- gaseous V(SiH3)Cl3, name: trichloro(silyl)vanadium: binary-encounter-Bethe (BEB) theory on Hartree-Fock orbitals with an ωB97M-V threshold (remark: not checked against measurements; Hartree-Fock's electronic state may differ from DFT's) total cross section for ionization by electron impact at 10 eV 0.103 Å², total cross section for ionization by electron impact at 12 eV 0.294 Å², total cross section for ionization by electron impact at 15 eV 1.65 Å², total cross section for ionization by electron impact at 20 eV 5.65 Å², total cross section for ionization by electron impact at 30 eV 10.9 Å², total cross section for ionization by electron impact at 50 eV 15.1 Å²
- ZnInGaO4 in No. 160, zinc-site tungsten (W(Zn)), ordered approximant, +4 charged defect, excl. free-carrier scattering, directional avg.: r2SCAN + T-matrix and Boltzmann transport (remark: this method missed its lab check on dopants that give free carriers; the defect's scattering is probably a little low; the real, disordered material conducts heat much less well) lattice thermal conductivity κL (300 K, 1e17 defects/cm³) 24.7 W/m-K, κL at 300 K with 1 × 10¹⁸ defects/cm³ 24.4 W/m-K, lattice thermal conductivity (LTC) with 1 × 10^19 defects/cm^3 at T = 300 K 22.3 W/m-K, lattice thermal conductivity at 300 K for a defect concentration of 1 × 10²⁰ cm⁻³ 15.1 W/m-K, lattice part of the thermal conductivity at 300 K with 1 × 10²¹ defects per cm³ 7.29 W/m-K
- HfZrO4 in No. 7, hafnium-site antimony (Sb(Hf)), polar orthorhombic phase, Hf and Zr in alternate (001) planes, charge +1, atom: Hf with 7 O at 2.02 to 2.40 Å, 3.5 Å from the defect: PBEsol ΔSCF on r2SCAN geometries (remark: such values missed their lab check, which had only other elements; the frozen core may make Hf's shifts 10 to 20% too large) change in hafnium 4f binding energy from its perfect-crystal value 0.18 eV
- pristine Co(0001), acetylacetone (enol) adsorbed, A = 0.84 nm², P = 10 Pa: transition-state theory on optB88-vdW//r2SCAN+rVV10 (remark: not checked against measurements) log10 of the equilibrium fractional coverage by the intact molecule at 250 °C, ignoring reactions -5.4